Simulation summary

formula, system, method, remark, result
Si(100)-(2×1) passivated with one F per dimer atom (two per dimer), "etch step (*Si)GeF3 + *Si-F → *Si + *Si + GeF4(g) (GeF4 leaving, with a neighbour's F; once the site has reacted with 2 F2; Ge in place of the reacting Si atom), 1.18 nm² cell", r2SCAN+rVV10, -, interatomic Ge-F distance in the activated complex (bond made by the reaction) 1.75 angstrom; Si-F separation at the saddle point (bond broken in the reaction) 2.48 angstrom; Ge-Si separation at the saddle point (bond broken in the reaction) 3.02 angstrom; lower-bound estimate of the imaginary harmonic frequency at the transition state 109 cm^-1
Si0.5Ge0.5(100)-(2×1) slab with every dimer atom bonded to a single F, "etch step (*Si)2GeF2 + F(g) → (*Si)GeF3 + *Si• (F• breaking the Ge-Si back bond, from the Ge side; once the site has reacted with 1 F2), at a site where one Ge atom starts bonded to F at 1.72, F at 1.77, Si at 2.39, Si at 2.40 Å, 1.22 nm² cell", r2SCAN+rVV10, one random arrangement of the alloy; the etchant has already bound at the start; the saddle may be that of another motion, interatomic Ge-F distance in the activated complex (bond made by the reaction) 2.16 angstrom; Ge-Si separation at the saddle point (bond broken in the reaction) 2.54 angstrom; lower-bound estimate of the imaginary harmonic frequency at the transition state 253 cm^-1
Ge(100)(2×1) with two Cl atoms per dimer (one on each Ge), "etch step (*Ge)2(*GeCl)GeCl + HF(g) → (*Ge)2(*GeCl)GeF + HCl(g) (HF replacing Cl), 1.28 nm² cell", r2SCAN+rVV10, -, Ge-F distance at the transition state (a bond that the reaction forms) 2.05 Å; Cl-H distance at the transition state (a bond that the reaction forms) 1.68 Å; scissile F–H bond length in the transition structure 1.05 angstrom; scissile Ge–Cl bond length in the transition structure 2.71 angstrom
single-silanol-terminated (101) surface of α-cristobalite SiO2 with a hydroxyl density of 4.9 nm⁻², "etch step (*O)3GeF + HF(g) → (*O)2GeF2 + *OH (HF breaking the Ge-O back bond; Ge in place of the reacting Si atom), 1.63 nm² cell", r2SCAN+rVV10, -, Ge-F distance at the transition state (a bond that the reaction forms) 2.06 Å; O-H distance at the transition state (a bond that the reaction forms) 1.19 Å; scissile F–H bond length in the transition structure 1.17 angstrom; scissile Ge–O bond length in the transition structure 1.90 angstrom; TS imag. freq. (lower limit) 540 cm^-1